Q: What does B2GP-PLYP-D3(BJ)//ωB97X-D3(BJ) give for the gas-phase dissociative electron attachment e⁻ + EtNH2 → NHEt + H⁻ (parent molecule: ethylamine) (remark: not checked against measurements)?
A: The thermochemical threshold Eth(0 K) is 3.61 eV.

Task: estimate the PBE0-D3(BJ)//ωB97X-D3(BJ) result for the gas-phase dissociative electron attachment e⁻ + GeHMe2Cl → GeHMe2 + Cl⁻ (remark: not checked against measurements).
Answer: thermochemical threshold Eth(0 K) 0.82 eV

Q: What does ωB97M-V//ωB97X-D3(BJ) give for the gas-phase ion-pair formation e⁻ + HfCp2Br2 → HfCp2Br⁺ + Br⁻ + e⁻ (remark: not checked against measurements)?
A: The thermochemical threshold Eth(0 K) is 6.57 eV.

Task: estimate the B2GP-PLYP-D3(BJ)//ωB97X-D3(BJ) result for the gas-phase dissociative electron attachment e⁻ + TaF4(OiPr) → TaF3(OiPr)⁻ + F (remark: not checked against measurements).
Answer: thermochemical threshold Eth(0 K) 4.69 eV

Q: What does r2SCAN-D4//ωB97X-D3(BJ) give for the dipolar dissociation (DD) channel e⁻ + Se(NH₂)₂ → [NH₂]⁻ + [Se(NH₂)]⁺ + e⁻ (gas phase) (remark: not checked against measurements)?
A: The thermochemical threshold Eth(0 K) is 10.21 eV.

Q: What does PBE0-D3(BJ)//ωB97X-D3(BJ) give for the gas-phase ion-pair formation e⁻ + Co(CO)2(NO)(OH2) → Co(CO)2(NO)⁻ + H2O⁺ + e⁻ (remark: not checked against measurements)?
A: The thermochemical threshold Eth(0 K) is 11.16 eV.

Task: estimate the ωB97M-V//ωB97X-D3(BJ) result for dissociative electron attachment to gas-phase AlFI yielding AlI⁻ + F (remark: not checked against measurements).
Answer: thermochemical threshold Eth(0 K) 4.18 eV

Q: What does r2SCAN-D4//ωB97X-D3(BJ) give for the gas-phase ion-pair formation e⁻ + IrO2Br → IrOBr⁺ + O⁻ + e⁻ (remark: not checked against measurements)?
A: The thermochemical threshold Eth(0 K) is 13.48 eV.

Task: estimate the r2SCAN-D4//ωB97X-D3(BJ) result for the dissociative (e,2e) reaction of gas-phase CH₂OH leading to neutral HCHO and the H⁺ ion (parent molecule: hydroxymethyl radical) (remark: not checked against measurements).
Answer: thermochemical threshold Eth(0 K) 15.03 eV

Task: estimate the r2SCAN-D4//ωB97X-D3(BJ) result for the AsH₃⁺ + ZrF₄ + 2e⁻ fragmentation channel of gas-phase ZrF₄(AsH₃) under electron impact (remark: not checked against measurements).
Answer: thermochemical threshold Eth(0 K) 9.99 eV

Task: estimate the ωB97M-V//ωB97X-D3(BJ) result for the gas-phase dissociative ionization e⁻ + Ga(NCO)3 → Ga(NCO)2 + NCO⁺ + 2 e⁻ (remark: not checked against measurements).
Answer: thermochemical threshold Eth(0 K) 15.86 eV

Q: What does PBE0-D3(BJ)//ωB97X-D3(BJ) give for the gas-phase dissociative electron attachment e⁻ + Ru(CO)4(NH3) → Ru(CO)3(NH3)⁻ + CO (remark: not checked against measurements)?
A: The thermochemical threshold Eth(0 K) is 0.61 eV.